Calculated properties

Calculations on La on the Ba site (site 1 of 2) in hexagonal barium aluminum germanide (BaAlGe) (space group P6_3/mmc) (sublattice concentration 1/16) with HISS yield an electronic DOS in a window of about ±0.4 eV centered on the Fermi energy of 0.367 states/eV per atom.
Calculations on monoclinic Pt2 Se4 Te2 V1 (space group C2/m) with r2SCAN+D3(BJ)-ATM yield an electronic DOS in a window of about ±0.4 eV centered on the Fermi energy of 0.380 states/eV per atom, an electron spin polarization in an energy window around E_F of 35.72 % and a highest spin magnetic moment among all atomic sites of 1.774 μB.
Calculations on rhombohedral ordered Cd0.6Hg0.4Se0.2Te0.8 (11-20) (space group R3m) (4.5 Å thick) with N12-SX yield an E_vac − E_VBM of 5.50 eV.
With HSE12s, we obtain for Hg on the In site in rhombohedral intermetallic HfCoPtIn (space group R3m) (sublattice concentration 1/8) an electronic DOS in a window of about ±0.4 eV centered on the Fermi energy of 0.227 states/eV per atom, a total spin moment per cell of 0.032 μB and a highest spin magnetic moment among all atomic sites of 1.957 μB.
With r2SCAN+D3(BJ)-ATM, we obtain for orthorhombic intermetallic Sc3Cu (100) (space group Pnma) (9.2 Å thick) a theoretical E_g of 0.00 eV.
Calculations on tetragonal intermetallic Pt3AuZn2 (space group P4/mmm) with hybrid DFT (HSE06) yield an electronic DOS in a window of about ±0.2 eV centered on the Fermi energy of 0.258 states/eV per atom.
With hybrid DFT (HSE06), we obtain for the (100) facet of orthorhombic zirconium niobium vanadium nitride (ZrNb2VN4) (space group Imm2) (7.4 Å thick) a theoretical E_g of 0.00 eV.
With vdW-DF-cx, we obtain for hexagonal As1 La2 Pd2 Si1 (11-20) (space group P-6m2) (10.7 Å thick) a vacuum work function of 3.82 eV.
Calculations on neutral antisite Ga on the Ni sublattice in rhombohedral intermetallic SrMgNiGa (space group R3m) (calculated in a cell of 32 atoms) with r2SCAN+rVV10 yield an electronic DOS in a window of about ±0.4 eV centered on the Fermi energy of 0.577 states/eV per atom.
With DFT (PBEsol), we obtain for hexagonal intermetallic UPt2Sn (11-20) (space group P6_3/mmc) (10.3 Å thick) a mean nearest-neighbour (NN) spacing of 2.682 angstrom, a distance between the top and bottom atomic planes of the slab of 8.540 angstrom and a smallest interatomic separation of 2.607 angstrom.
With DFT (PBEsol), we obtain for Sr3Au2Sn (space group P4/mmm) an electronic DOS in a window of about ±0.2 eV centered on the Fermi energy of 0.529 states/eV per atom, a G_H of 22.39 GPa, a Young's modulus E in the Hill approximation of 57.14 GPa, a C11 of 71.20 GPa, a C12 of 24.57 GPa and a C13 of 31.93 GPa.
With hybrid DFT (HSE06), we obtain for Li on the Zr site in 1T-zirconium ditelluride (space group P-3m1) (sublattice concentration 1/9) an electronic DOS in a window of about ±0.4 eV centered on the Fermi energy of 0.268 states/eV per atom.
With hybrid DFT (HSE06), we obtain for neutral antisite Si on the Hf sublattice in monoclinic Hf1 O6 Si2 (space group C2/c) (calculated in a cell of 36 atoms) a mean radial shift ⟨Δr⟩ of the defect's first neighbours (negative if inward) of -0.110 angstrom and a largest displacement of a host atom of 0.527 angstrom.
With HSEsol+SOC, we obtain for a (110)-oriented film of B1 C3 Sc3 (film thickness ~12 Å, plane indexed on the ordered lattice, Hf replacing the outermost Sc atoms) a theoretical E_g of 0.00 eV.
Calculations on monoclinic ordered Rb0.5K0.5InSbH (space group Pm) with DFT (PBEsol) yield a theoretical E_g of 0.84 eV.
Calculations on orthorhombic tin germanide (SnGe5) (space group Pmm2) with hybrid DFT (HSE06) yield an electronic DOS in a window of about ±0.4 eV centered on the Fermi energy of 0.021 states/eV per atom.
Calculations on Fe substituting for Ir in Mo2Ir3Rh3 (space group P-6m2) (1 in 9) with DFT (r2SCAN) yield an electronic DOS in a window of about ±0.4 eV centered on the Fermi energy of 0.695 states/eV per atom, an electron spin polarization in an energy window around E_F of -0.03 %, a total spin moment per cell of 1.453 μB and a highest spin magnetic moment among all atomic sites of 2.636 μB.
With optPBE-vdW, we obtain for Be on the Co site in B2 CoFe (sublattice concentration 1/16) an electronic DOS in a window of about ±0.4 eV centered on the Fermi energy of 0.917 states/eV per atom, an electron spin polarization in an energy window around E_F of -66.28 %, a total spin moment per cell of 68.83 μB and a highest spin magnetic moment among all atomic sites of 2.719 μB.
With DFT (r2SCAN), we obtain for rhombohedral barium lanthanum yttrium oxide (Ba3LaY3O9) (space group R3) (remark: doubtful: the cell and its end members may not have kept one structure) an alloy formation enthalpy from the R3 parent compounds Ba3Y4O9 and Ba3La4O9 of 3.798 meV per atom.
With DFT (r2SCAN), we obtain for monoclinic ordered Hf2.5Zr0.5Co (space group Cm) a V/N of 19.2 Å³ per atom.
With hybrid DFT (HSE06), we obtain for neutral antisite Si on the Pd sublattice in tetragonal cobalt palladium silicide (CoPdSi) (space group P4/nmm) (24-atom supercell, referenced to the pure elements) (remark: doubtful: it includes the strain energy of another functional's geometry) an E_form of 1.13 eV.
With DFT (r2SCAN), we obtain for In3GaAs3Sb (space group P1) a theoretical energy gap between occupied and unoccupied states of 0.020 eV.
With rVV10, we obtain for Au on the In site (site 2 of 2) in γ-indium monoselenide (space group R3m) (25% Au-doped) (remark: doubtful) a total spin moment per cell of 0.106 μB and a highest spin magnetic moment among all atomic sites of 0.043 μB.
With DFT (PBEsol), we obtain for tetragonal Ag2 B1 Ba1 Se4 (100) (space group I-42m) (10.2 Å thick) a surface formation energy of 0.42 J m⁻².